Simulation summary

We ran DFT (r2SCAN) on MgZrInGa (Pmmm) and found that its EFG V_zz (Mg) is 1.49 ×10²¹ V/m², its asymmetry parameter η of the Mg EFG tensor is 0.23, its Mg quadrupolar coupling constant C_Q (absolute value) is 7.19 MHz, its highest pure quadrupole resonance frequency of magnesium is 2.13 MHz, its EFG V_zz (Zr) is 0.56 ×10²¹ V/m² and its asymmetry parameter η of the Zr EFG tensor is 0.47.
We ran DFT (r2SCAN) on Fe₅RhIr₂ (I4/mmm) and found that its average Bader volume of Fe is 10.5 Å³, its average Bader volume of Rh is 16.1 Å³ and its average Bader volume of Ir is 18.4 Å³.
We ran r2SCAN+rVV10 on NpP₂S₇ (Fddd) and found that its Np spin moment magnitude (with SOC) is 2.81 μB and its total spin magnetization with SOC is 2.87 μB per formula unit.
When ZnNi₂O₃(O₂) (C2/m) is calculated with r2SCAN+U, the number of electrons in occupied 3d states per Zn atom is 9.9, the normalized first moment of the occupied Zn 3d projected density of states about E_F is -5.60 eV, the number of electrons in occupied 3d states per Ni atom is 8.1, the normalized first moment of the occupied Ni 3d projected density of states about E_F is -3.69 eV, the number of electrons in occupied 2p states per O atom is 4.8 and the normalized first moment of the occupied O 2p projected density of states about E_F is -4.26 eV.
We ran r2SCAN shifted to the HSE06 gap on Ba₃Si₃ON₅Cl (Cc) and found that its static refractive index n(0) is 2.01, its high-frequency dielectric constant is 4.03, its index of refraction at 589 nm is 2.05, its optical birefringence (λ → ∞) is 0.040, its refractive-index anisotropy at 589 nm is 0.045 and its ν_d is 29.
When ScTiAl (P6₃/mmc) is calculated with DFT (r2SCAN), the Sc 3d PDOS at E_F (states/eV/Sc atom) is 0.31, the Ti 3d PDOS at E_F (states/eV/Ti atom) is 0.79 and the Al 3p PDOS at E_F (states/eV/Al atom) is 0.090.
When CaLa2Rh4Ga3 (P-4m2) is calculated with DFT (r2SCAN), the Ca 3d PDOS at E_F (states/eV/Ca atom) is 0.23, the La 5d PDOS at E_F (states/eV/La atom) is 0.55, the La 4f PDOS at E_F (states/eV/La atom) is 0.063, the Rh 4d PDOS at E_F (states/eV/Rh atom) is 0.31, the Ga 4s PDOS at E_F (states/eV/Ga atom) is 0.053 and the Ga 4p PDOS at E_F (states/eV/Ga atom) is 0.43.
When CaLa₂RuC₄ (C2/m) is calculated with DFT (r2SCAN), the C44 is 62.3 GPa, the C55 is 40.2 GPa, the C66 is 16.1 GPa, the C15 is -39.2 GPa, the C25 is 11.2 GPa and the C35 is 22.1 GPa.
We ran DFT (r2SCAN) on B2 YbRh and found that its shear modulus G is 41.9 GPa, its E-modulus is 111 GPa, its ν is 0.33, its ρ is 12.1 g cm⁻³, its hydrostatic bulk modulus is 109 GPa and its universal anisotropy index A^U is 0.00.
We ran r2SCAN+U on MnHfTaO₆ (P4₂nm) and found that its average net Bader charge per Mn atom is 1.90 e, its average net Bader charge per Hf atom is 2.74 e, its average net Bader charge per Ta atom is 3.04 e and its average net Bader charge per O atom is -1.28 e.
We ran DFT (r2SCAN) on HfZrO4 (I41md) and found that its EFG V_zz (Hf) is 15.2 ×10²¹ V/m², its asymmetry parameter η of the Hf EFG tensor is 0.94, its Hf quadrupolar coupling constant C_Q (absolute value) is 1236 MHz, its highest pure quadrupole resonance frequency of hafnium is 240 MHz, its EFG V_zz (Zr) is 7.47 ×10²¹ V/m² and its asymmetry parameter η of the Zr EFG tensor is 0.58.
We ran DFT (r2SCAN) on RbPtIrO₆ (P312) and found that its computed band gap E_g is 0.19 eV.